Simulation summary

Compound	Symmetry	Functional	Remark	Result
AgPb₂MnCl₈	P2/m	HSE	-	sizes of the largest moments within atomic spheres (Mn) 4.44 μB; sizes of the largest moments within atomic spheres (Ag) 0.34 μB; sizes of the largest moments within atomic spheres (Cl) 0.11 μB
Li₃VF₆	C2/c	HSE	-	sizes of the largest moments within atomic spheres (V) 1.53 μB
VOF	P2₁/c	HSE	-	sizes of the largest moments within atomic spheres (V) 1.57 μB
Rb₂PaU₃O₁₂	R3̄m	HSE	-	sizes of the largest moments within atomic spheres (U) 0.85 μB
RbLiCo₂Br₈	P1̄	HSE	-	sizes of the largest moments within atomic spheres (Co) 2.86 μB; sizes of the largest moments within atomic spheres (Br) 0.17 μB
Cs₄UGe₈O₂₀	P2₁/c	HSE	-	sizes of the largest moments within atomic spheres (U) 1.66 μB
FrUCl₆	R3̄m	HSE	-	sizes of the largest moments within atomic spheres (U) 1.06 μB
Sm₂Cu(SO₄)₂(TeO₃)₂	P1̄	HSE	4f moments left out	sizes of the largest moments within atomic spheres (Cu) 0.76 μB
V₄O₅F₇	P1	HSE	-	sizes of the largest moments within atomic spheres (V) 0.79 μB; sizes of the largest moments within atomic spheres (O) 0.13 μB
La₄Ce₃YN₈	R3̄m	HSE	-	sizes of the largest moments within atomic spheres (Ce) 0.77 μB
CaBiOsO₆	P3̄1c	HSE	-	sizes of the largest moments within atomic spheres (Os) 0.59 μB
Cs₂Mn(AsO₄)(CO₃)	P2₁/m	HSE	-	sizes of the largest moments within atomic spheres (Mn) 3.32 μB
NiCo₂O₆	Cmce	HSE	-	sizes of the largest moments within atomic spheres (Co) 1.01 μB
Ni3(AsO4)2	Cmce	HSE	-	sizes of the largest moments within atomic spheres (Ni) 1.73 μB
KHg₂CoO₄	I222	HSE	-	sizes of the largest moments within atomic spheres (Co) 2.91 μB; sizes of the largest moments within atomic spheres (O) 0.19 μB
Mg6MnVO8	P4/mmm	HSE	-	sizes of the largest moments within atomic spheres (Mn) 4.15 μB; sizes of the largest moments within atomic spheres (V) 2.20 μB
CuNiFe₄O₈	C2/m	HSE	-	sizes of the largest moments within atomic spheres (Fe) 4.00 μB; sizes of the largest moments within atomic spheres (Ni) 1.67 μB; sizes of the largest moments within atomic spheres (Cu) 0.72 μB
Li₂UCl₅	Pmmn	HSE	-	sizes of the largest moments within atomic spheres (U) 2.73 μB
ZnIn₂CrO₆	P1	HSE	-	sizes of the largest moments within atomic spheres (Cr) 1.69 μB
FeInF5	Immm	HSE	-	sizes of the largest moments within atomic spheres (Fe) 3.38 μB
K₂InTiBr₆	P1̄	HSE	-	sizes of the largest moments within atomic spheres (Ti) 0.87 μB
NaFeF₄	P2₁/c	HSE	-	sizes of the largest moments within atomic spheres (Fe) 4.06 μB; sizes of the largest moments within atomic spheres (F) 0.13 μB
CrO(SO₄)	Pnma	HSE	-	sizes of the largest moments within atomic spheres (Cr) 1.94 μB; sizes of the largest moments within atomic spheres (O) 0.42 μB
AlW2MoO8	P2/c	HSE	-	sizes of the largest moments within atomic spheres (Mo) 1.62 μB; sizes of the largest moments within atomic spheres (W) 0.35 μB